| compound | symmetry | theory | remark | result |
|---|---|---|---|---|
| SrAl2Sb2 | R-3m | r2SCAN+SOC | The undoped crystal's own electrons and holes change the coefficient by 10 μV/K or more up to 10¹⁸ per cm³ at 300 K, up to 10¹⁹ at 600 K and up to 10¹⁹ at 900 K, and the second set's often at heavier doping and lower temperature too. Those values, of which some even have their sign reversed, hang on the gap, and on giving electrons and holes the same relaxation time. r2SCAN usually makes a gap too narrow. HSE06 gives these bands a gap of 0.29 eV | undoped carriers of each sign (300 K) 1e+18 per cm³; undoped carriers of each sign (600 K) 7.4e+18 per cm³; undoped carriers of each sign (900 K) 2e+19 per cm³ |
| CdSbP | #5 | HSE06+SOC | - | undoped carriers of each sign (600 K) 3.2e+16 per cm³; undoped carriers of each sign (900 K) 6.4e+17 per cm³ |
| B2 AgF | - | r2SCAN+SOC | The undoped crystal's own electrons and holes change the coefficient by 10 μV/K or more up to 10²¹ per cm³ at 300 K, up to 10²¹ at 600 K and up to 10²¹ at 900 K, and the second set's often at heavier doping and lower temperature too. Those values, of which some even have their sign reversed, hang on the overlap, and on giving electrons and holes the same relaxation time. r2SCAN can close a real gap. HSE06 gives these bands a gap of 1.18 eV | undoped carriers of each sign (300 K) 5.2e+19 per cm³; undoped carriers of each sign (600 K) 1e+20 per cm³; undoped carriers of each sign (900 K) 1.7e+20 per cm³ |
| Ba2Ni3O8 | #12 | r2SCAN+U+SOC | The undoped crystal's own electrons and holes change the coefficient by 10 μV/K or more up to 10¹⁸ per cm³ at 600 K and up to 10¹⁹ at 900 K, and the second set's often at heavier doping and lower temperature too. Those values hang on the gap, and on giving electrons and holes the same relaxation time. HSE06 gives these bands a gap of 2.23 eV | undoped carriers of each sign (600 K) 1.1e+17 per cm³; undoped carriers of each sign (900 K) 4.7e+18 per cm³ |
| ordered HfSe1.5S0.5 | #164 | r2SCAN+SOC | The undoped crystal's own electrons and holes change the coefficient by 10 μV/K or more up to 10¹⁹ per cm³ at 900 K, and the second set's often at heavier doping and lower temperature too. Those values hang on the gap, and on giving electrons and holes the same relaxation time. r2SCAN usually makes a gap too narrow. HSE06 gives these bands a gap of 1.05 eV | undoped carriers of each sign (600 K) 8.7e+16 per cm³; undoped carriers of each sign (900 K) 1.9e+18 per cm³ |
| Ba2BiSbS5 | #36 | r2SCAN+SOC | The undoped crystal's own electrons and holes change the coefficient by 10 μV/K or more up to 10²⁰ per cm³ at 300 K, up to 10²⁰ at 600 K and up to 10²⁰ at 900 K, and the second set's often at heavier doping and lower temperature too. Those values hang on the gap, and on giving electrons and holes the same relaxation time. r2SCAN can close a real gap. HSE06 gives these bands a gap of 0.22 eV | undoped carriers of each sign (300 K) 1.8e+19 per cm³; undoped carriers of each sign (600 K) 5.1e+19 per cm³; undoped carriers of each sign (900 K) 9.6e+19 per cm³ |
| SrCd2Sb2 | #164 | r2SCAN+SOC | The undoped crystal's own electrons and holes change the coefficient by 10 μV/K or more up to 10¹⁸ per cm³ at 300 K, up to 10¹⁹ at 600 K and up to 10¹⁹ at 900 K, and the second set's often at heavier doping and lower temperature too. Those values, of which some even have their sign reversed, hang on the gap, and on giving electrons and holes the same relaxation time. r2SCAN usually makes a gap too narrow. HSE06 gives these bands a gap of 0.40 eV | undoped carriers of each sign (300 K) 1.1e+17 per cm³; undoped carriers of each sign (600 K) 2.4e+18 per cm³; undoped carriers of each sign (900 K) 8.9e+18 per cm³ |
| NaCl-type ErBi | - | HSE06 hybrid DFT | - | undoped carriers of each sign (300 K) 4.1e+20 per cm³; undoped carriers of each sign (600 K) 4.3e+20 per cm³; undoped carriers of each sign (900 K) 4.5e+20 per cm³ |
| BaGaAsO | #186 | HSE06+SOC | - | undoped carriers of each sign (900 K) 1.2e+15 per cm³ |
| Ag5(PO4)Te | #129 | r2SCAN+SOC | The undoped crystal's own electrons and holes change the coefficient by 10 μV/K or more up to 10¹⁹ per cm³ at 900 K, and the second set's often at heavier doping and lower temperature too. Those values hang on the gap, and on giving electrons and holes the same relaxation time. r2SCAN usually makes a gap too narrow. HSE06 gives these bands a gap of 1.37 eV | undoped carriers of each sign (600 K) 4.1e+16 per cm³; undoped carriers of each sign (900 K) 8.5e+17 per cm³ |
| AgInTe2 | #33 | r2SCAN+SOC | The undoped crystal's own electrons and holes change the coefficient by 10 μV/K or more up to 10¹⁸ per cm³ at 600 K and up to 10¹⁹ at 900 K, and the second set's often at heavier doping and lower temperature too. Those values, of which some even have their sign reversed, hang on the gap, and on giving electrons and holes the same relaxation time. r2SCAN usually makes a gap too narrow. HSE06 gives these bands a gap of 0.85 eV | undoped carriers of each sign (300 K) 1.8e+14 per cm³; undoped carriers of each sign (600 K) 7.1e+16 per cm³; undoped carriers of each sign (900 K) 7.3e+17 per cm³ |
| YCuSnS3 | #11 | r2SCAN+SOC | - | undoped carriers of each sign (900 K) 1.6e+16 per cm³ |
| Pb6Se5 | C2/m | r2SCAN+SOC | The undoped crystal's own electrons and holes change the coefficient by 10 μV/K or more up to 10²⁰ per cm³ at 300 K, up to 10²¹ at 600 K and up to 10²¹ at 900 K, and the second set's often at heavier doping and lower temperature too. Those values, of which some even have their sign reversed, hang on the overlap, and on giving electrons and holes the same relaxation time. r2SCAN can close a real gap. HSE06 gives these bands no gap | undoped carriers of each sign (300 K) 2.2e+20 per cm³; undoped carriers of each sign (600 K) 3e+20 per cm³; undoped carriers of each sign (900 K) 4.2e+20 per cm³ |
| Sr2ScAlSe5 | #36 | r2SCAN+SOC | - | undoped carriers of each sign (900 K) 1.7e+15 per cm³ |
| ZrCoP | #62 | HSE06+SOC | - | undoped carriers of each sign (300 K) 1.3e+20 per cm³; undoped carriers of each sign (600 K) 2.6e+20 per cm³; undoped carriers of each sign (900 K) 4.4e+20 per cm³ |
| ordered ZrSe0.5S1.5 | #31 | r2SCAN+SOC | The undoped crystal's own electrons and holes change the coefficient by 10 μV/K or more up to 10¹⁸ per cm³ at 900 K, and the second set's often at heavier doping and lower temperature too. Those values hang on the gap, and on giving electrons and holes the same relaxation time. r2SCAN usually makes a gap too narrow. HSE06 gives these bands a gap of 1.45 eV | undoped carriers of each sign (600 K) 7.6e+15 per cm³; undoped carriers of each sign (900 K) 4.6e+17 per cm³ |
| CuAlTeSe | Cc | r2SCAN+SOC | - | undoped carriers of each sign (900 K) 3.3e+15 per cm³ |
| half-Heusler LiInGe | - | r2SCAN+SOC | The undoped crystal's own electrons and holes change the coefficient by 10 μV/K or more up to 10¹⁸ per cm³ at 300 K, up to 10¹⁹ at 600 K and up to 10²⁰ at 900 K, and the second set's often at heavier doping and lower temperature too. Those values, of which some even have their sign reversed, hang on the gap, and on giving electrons and holes the same relaxation time. r2SCAN can close a real gap | undoped carriers of each sign (300 K) 3.8e+17 per cm³; undoped carriers of each sign (600 K) 4e+18 per cm³; undoped carriers of each sign (900 K) 1.7e+19 per cm³ |
| CuGa2AsTe2 | #119 | HSE06+SOC | - | undoped carriers of each sign (600 K) 4.9e+15 per cm³; undoped carriers of each sign (900 K) 1.8e+17 per cm³ |
| InF | #129 | r2SCAN+SOC | The undoped crystal's own electrons and holes change the coefficient by 10 μV/K or more up to 10²¹ per cm³ at 300 K, up to 10²¹ at 600 K and up to 10²¹ at 900 K, and the second set's often at heavier doping and lower temperature too. Those values, of which some even have their sign reversed, hang on the overlap, and on giving electrons and holes the same relaxation time. r2SCAN can close a real gap. HSE06 gives these bands no gap | undoped carriers of each sign (300 K) 6.1e+20 per cm³; undoped carriers of each sign (600 K) 6.2e+20 per cm³; undoped carriers of each sign (900 K) 6.4e+20 per cm³ |
| BiScTe3 | #160 | r2SCAN+SOC | The undoped crystal's own electrons and holes change the coefficient by 10 μV/K or more up to 10¹⁹ per cm³ at 300 K, up to 10¹⁹ at 600 K and up to 10²⁰ at 900 K, and the second set's often at heavier doping and lower temperature too. Those values hang on the gap, and on giving electrons and holes the same relaxation time. r2SCAN usually makes a gap too narrow. HSE06 gives these bands a gap of 0.03 eV | undoped carriers of each sign (300 K) 2.2e+18 per cm³; undoped carriers of each sign (600 K) 1e+19 per cm³; undoped carriers of each sign (900 K) 2.6e+19 per cm³ |
| Ca2Ni3O8 | C2/m | r2SCAN+U+SOC | The undoped crystal's own electrons and holes change the coefficient by 10 μV/K or more up to 10¹⁹ per cm³ at 900 K, and the second set's often at heavier doping and lower temperature too. Those values hang on the gap, and on giving electrons and holes the same relaxation time. HSE06 gives these bands a gap of 2.47 eV | undoped carriers of each sign (600 K) 1.4e+16 per cm³; undoped carriers of each sign (900 K) 1.1e+18 per cm³ |
| CaZn2N2 | #164 | r2SCAN+SOC | - | undoped carriers of each sign (600 K) 4.5e+14 per cm³; undoped carriers of each sign (900 K) 3.5e+16 per cm³ |
| KCu3Te2 | #12 | HSE06+SOC | - | undoped carriers of each sign (900 K) 2e+16 per cm³ |
| Hg2CdS3 | #9 | r2SCAN+SOC | The undoped crystal's own electrons and holes change the coefficient by 10 μV/K or more up to 10¹⁹ per cm³ at 600 K and up to 10¹⁹ at 900 K, and the second set's often at heavier doping and lower temperature too. Those values, of which some even have their sign reversed, hang on the gap, and on giving electrons and holes the same relaxation time. r2SCAN usually makes a gap too narrow. HSE06 gives these bands a gap of 0.94 eV | undoped carriers of each sign (300 K) 5.3e+15 per cm³; undoped carriers of each sign (600 K) 4.6e+17 per cm³; undoped carriers of each sign (900 K) 2.8e+18 per cm³ |
| YZnSn | #194 | HSE06+SOC | - | undoped carriers of each sign (300 K) 7.4e+20 per cm³; undoped carriers of each sign (600 K) 7.7e+20 per cm³; undoped carriers of each sign (900 K) 8e+20 per cm³ |
| YSc2N3 | #164 | r2SCAN+SOC | The undoped crystal's own electrons and holes change the coefficient by 10 μV/K or more up to 10¹⁹ per cm³ at 600 K and up to 10²⁰ at 900 K, and the second set's often at heavier doping and lower temperature too. Those values, of which some even have their sign reversed, hang on the gap, and on giving electrons and holes the same relaxation time. r2SCAN usually makes a gap too narrow. HSE06 gives these bands a gap of 0.91 eV | undoped carriers of each sign (300 K) 1.5e+16 per cm³; undoped carriers of each sign (600 K) 1.5e+18 per cm³; undoped carriers of each sign (900 K) 9.7e+18 per cm³ |
| SrS3 | #113 | r2SCAN+SOC | - | undoped carriers of each sign (900 K) 3.7e+15 per cm³ |
| half-Heusler ScPdBi | - | r2SCAN+SOC | The undoped crystal's own electrons and holes change the coefficient by 10 μV/K or more up to 10¹⁹ per cm³ at 300 K, up to 10²⁰ at 600 K and up to 10²⁰ at 900 K, and the second set's often at heavier doping and lower temperature too. Those values hang on the gap, and on giving electrons and holes the same relaxation time. HSE06 gives these bands a gap of 0.24 eV | undoped carriers of each sign (300 K) 1.8e+18 per cm³; undoped carriers of each sign (600 K) 2.3e+19 per cm³; undoped carriers of each sign (900 K) 6.8e+19 per cm³ |
| Ag2Ga2Te3S | #5 | HSE06+SOC | - | undoped carriers of each sign (900 K) 5e+15 per cm³ |
| Ge3Te2Se | #156 | HSE06+SOC | - | undoped carriers of each sign (300 K) 2.3e+14 per cm³; undoped carriers of each sign (600 K) 1.7e+17 per cm³; undoped carriers of each sign (900 K) 2.2e+18 per cm³ |
| Ba3Si4 | #136 | r2SCAN+SOC | The undoped crystal's own electrons and holes change the coefficient by 10 μV/K or more up to 10¹⁹ per cm³ at 300 K, up to 10²⁰ at 600 K and up to 10²¹ at 900 K, and the second set's often at heavier doping and lower temperature too. Those values, of which some even have their sign reversed, hang on the gap, and on giving electrons and holes the same relaxation time. r2SCAN usually makes a gap too narrow. HSE06 gives these bands a gap of 0.33 eV | undoped carriers of each sign (300 K) 5.6e+18 per cm³; undoped carriers of each sign (600 K) 4.3e+19 per cm³; undoped carriers of each sign (900 K) 1.2e+20 per cm³ |